Simulation summary

Within r2SCAN meta-GGA, YbRu2Al10 in Cmcm is found to have a minimum Ru–Al interatomic distance of 2.55 Å, a NN Al–Al separation of 2.61 Å and a minimum Yb–Al interatomic distance of 3.15 Å.
hafnium platinum nitride (Hf3PtN) in Cmcm was studied in r2SCAN meta-GGA, where its minimum Hf–N interatomic distance equals 2.27 Å and its minimum Hf–Pt interatomic distance equals 2.75 Å.
the Sr-Ir-In compound SrIrIn2 in Cmcm was studied in r2SCAN meta-GGA, where its minimum Ir–In interatomic distance equals 2.78 Å and its minimum Sr–Ir interatomic distance equals 3.08 Å.
magnesium osmium oxide (Mg3OsO6) in R-3 was studied in r2SCAN meta-GGA, where its minimum Os–O interatomic distance equals 1.91 Å and its minimum Mg–O interatomic distance equals 2.02 Å.
Within r2SCAN meta-GGA, lanthanum palladium germanide (La3Pd4Ge4) in Immm is found to have a minimum Pd–Ge interatomic distance of 2.50 Å, a minimum La–Pd interatomic distance of 3.25 Å and a minimum La–Ge interatomic distance of 3.26 Å.
sodium barium antimonide (NaBaSb) in P-62m was studied in r2SCAN+rVV10, where its minimum Na–Sb interatomic distance equals 3.24 Å and its minimum Ba–Sb interatomic distance equals 3.55 Å.
Within r2SCAN+rVV10, calcium zinc antimonide (CaZn3Sb3) in P63/m is found to have a minimum Zn–Sb interatomic distance of 2.61 Å and a minimum Ca–Sb interatomic distance of 3.39 Å.
Fr2Gd6N2Te7 in C2/m was studied in r2SCAN+rVV10, where its minimum Gd–N interatomic distance equals 2.18 Å, its minimum Gd–Te interatomic distance equals 3.05 Å and its minimum Fr–Te interatomic distance equals 3.87 Å.
Tl3Ni2PaO6 in C2/m was studied in r2SCAN+U, where its minimum Ni–O interatomic distance equals 2.15 Å, its minimum Pa–O interatomic distance equals 2.18 Å and its minimum Tl–O interatomic distance equals 2.80 Å.
Within r2SCAN meta-GGA, Sc3Pt2Ga3 in P-62m is found to have a minimum Sc–Pt interatomic distance of 2.72 Å and a minimum Pt–Ga interatomic distance of 2.79 Å.
strontium nitride (Sr3N2) in R-3 was studied in r2SCAN meta-GGA, where its minimum Sr–N interatomic distance equals 2.55 Å.
Within r2SCAN meta-GGA, the Nb-V-Cr-Mn compound NbVCrMn in F-43m is found to have a minimum Nb–Cr interatomic distance of 2.61 Å, a minimum Nb–Mn interatomic distance of 2.61 Å and a minimum V–Cr interatomic distance of 2.61 Å.
rubidium thallium gallium fluoride (Rb2TlGaF6) in Fm-3m was studied in r2SCAN meta-GGA, where its minimum Ga–F interatomic distance equals 1.90 Å, its minimum Tl–F interatomic distance equals 2.61 Å and its minimum Rb–F interatomic distance equals 3.21 Å.
Within r2SCAN meta-GGA, the Pu-Ag-Sn compound PuAgSn in P63/mmc is found to have a minimum Ag–Sn interatomic distance of 2.87 Å and a NN Pu–Pu separation of 3.30 Å.
Within r2SCAN meta-GGA, cobalt rhodium arsenide (CoRhAs6) in C2/m is found to have a minimum Co–As interatomic distance of 2.34 Å and a minimum Rh–As interatomic distance of 2.42 Å.
Within r2SCAN meta-GGA, francium sodium americium fluoride (Fr2NaAmF6) in Fm-3m is found to have a minimum Am–F interatomic distance of 2.28 Å, a minimum Na–F interatomic distance of 2.35 Å and a minimum Fr–F interatomic distance of 3.28 Å.